Simulation summary

At the r2SCAN level, a (110) slab of TiMoN [No. 109] (slab thickness = 4.4 Å) shows a nearest-neighbor distance averaged over all atoms of 1.960 angstrom, a film thickness (nucleus to nucleus) of 2.972 angstrom and a separation of the closest pair of atoms of 1.878 angstrom. At the PBEsol level, a (110) slab of Fe5Pt3PdNi [No. 99] (slab thickness = 3.8 Å) shows a nearest-neighbor distance averaged over all atoms of 2.481 angstrom, a film thickness (nucleus to nucleus) of 1.894 angstrom and a separation of the closest pair of atoms of 2.337 angstrom. According to r2SCAN, a (100) slab of YSc4N5 [No. 12] (slab thickness = 9.3 Å) has a nearest-neighbor distance averaged over all atoms of 2.103 angstrom, a film thickness (nucleus to nucleus) of 7.898 angstrom and a separation of the closest pair of atoms of 2.017 angstrom. According to PBEsol, a (10-10) slab of Fe2Co2PtNi [No. 164] (slab thickness = 10.5 Å) has a nearest-neighbor distance averaged over all atoms of 2.349 angstrom, a film thickness (nucleus to nucleus) of 9.131 angstrom and a separation of the closest pair of atoms of 2.232 angstrom. According to r2SCAN, the (10-10) surface of Mg5Bi [R32] (6.4 Å film) has a nearest-neighbor distance averaged over all atoms of 3.023 angstrom, a film thickness (nucleus to nucleus) of 5.261 angstrom and a separation of the closest pair of atoms of 2.970 angstrom. According to PBEsol, a (001) slab of Rh2Ga5 [No. 15] (slab thickness = 10.7 Å) has a nearest-neighbor distance averaged over all atoms of 2.484 angstrom, a film thickness (nucleus to nucleus) of 8.961 angstrom and a separation of the closest pair of atoms of 2.433 angstrom. At the r2SCAN level, a (110) slab of IrRhIn2 [No. 225] (slab thickness = 11.3 Å) shows a nearest-neighbor distance averaged over all atoms of 2.730 angstrom, a film thickness (nucleus to nucleus) of 9.475 angstrom and a separation of the closest pair of atoms of 2.663 angstrom. According to PBEsol, a (10-10) slab of BaCa6 [No. 148] (slab thickness = 14.2 Å) has a nearest-neighbor distance averaged over all atoms of 3.697 angstrom, a film thickness (nucleus to nucleus) of 12.92 angstrom and a separation of the closest pair of atoms of 3.627 angstrom. At the HSE06 level, a (001) slab of K2TeBr4I2 [No. 12] (slab thickness = 19.3 Å) shows a nearest-neighbor distance averaged over all atoms of 2.914 angstrom, a film thickness (nucleus to nucleus) of 17.73 angstrom and a separation of the closest pair of atoms of 2.707 angstrom. According to r2SCAN, a (100) slab of Fe5Ir4 [No. 139] (slab thickness = 7.8 Å) has a nearest-neighbor distance averaged over all atoms of 2.583 angstrom, a film thickness (nucleus to nucleus) of 6.516 angstrom and a separation of the closest pair of atoms of 2.577 angstrom. According to r2SCAN+D3(BJ), a sheet of TiSTe [R-3m] (2 layers) has a nearest-neighbor distance averaged over all atoms of 2.529 angstrom, a thickness between the outermost atoms of 9.766 angstrom and a mean layer spacing of 6.907 angstrom. According to PBEsol, a (100) film of FePd2Cu (about 8 Å thick ({110} on the underlying tetragonal axes), with Zn for the outermost Cu) has a nearest-neighbor distance averaged over all atoms of 2.576 angstrom, a thickness between the outermost atoms of 5.985 angstrom and a minimum distance d_min from a substitution site to any atom in the rest of the slab of 2.629 angstrom. At the r2SCAN level, a (100) slab of RhPdAs [No. 129] (slab thickness = 7.7 Å) shows a nearest-neighbor distance averaged over all atoms of 2.413 angstrom, a film thickness (nucleus to nucleus) of 5.921 angstrom and a separation of the closest pair of atoms of 2.384 angstrom. At the HSE06 level, a (010) slab of LaYS3 [No. 11] (slab thickness = 11.9 Å) shows a nearest-neighbor distance averaged over all atoms of 2.662 angstrom, a film thickness (nucleus to nucleus) of 11.27 angstrom and a separation of the closest pair of atoms of 2.563 angstrom. At the HSE06 level, a (110) slab of Ag2BiSbSe4 [No. 74] (slab thickness = 8.6 Å) shows a nearest-neighbor distance averaged over all atoms of 2.713 angstrom, a film thickness (nucleus to nucleus) of 5.827 angstrom and a separation of the closest pair of atoms of 2.615 angstrom. According to HSE06, a (010) slab of Ag2TeS2Se [No. 36] (slab thickness = 12.6 Å) has a nearest-neighbor distance averaged over all atoms of 2.445 angstrom, a film thickness (nucleus to nucleus) of 10.78 angstrom and a separation of the closest pair of atoms of 2.359 angstrom.